Computed values

crystal; symmetry; system; theory; remark; result
Rb2Ni2TeO6; C2/m; at 300 K; r2SCAN+U; -; "frequency ω at which the normalized cumulative κ_L of 100 nm grains reaches 50% 97 1/cm; frequency ω at which the normalized cumulative κ_L of 100 nm grains reaches 90% 226 1/cm"
hexagonal KLiBeF4; P6_3, hexagonal; -; r²SCAN; without LO-TO splitting; highest-frequency Γ mode without LO–TO splitting 874 1/cm
NiGa(BO3)2; P-1; -; r2SCAN+U; -; "RMS atomic displacement (Ni, a axis, 298 K) 0.050 Å; u_rms(Ni) along b at 298 K 0.052 Å; 298 K rms displacement ⟨u_c²⟩^(1/2) of nickel atoms 0.056 Å; RMS atomic displacement (Ga, a axis, 298 K) 0.057 Å; u_rms(Ga) along b at 298 K 0.060 Å; 298 K rms displacement ⟨u_c²⟩^(1/2) of gallium atoms 0.066 Å"
monoclinic BaGe(AsO4)2; C2/m, monoclinic; -; r²SCAN; -; "RMS atomic displacement (Ba, a axis, 298 K) 0.110 Å; u_rms(Ba) along b at 298 K 0.127 Å; 298 K rms displacement ⟨u_c²⟩^(1/2) of barium atoms 0.083 Å; RMS atomic displacement (Ge, a axis, 298 K) 0.074 Å; u_rms(Ge) along b at 298 K 0.063 Å; 298 K rms displacement ⟨u_c²⟩^(1/2) of germanium atoms 0.076 Å"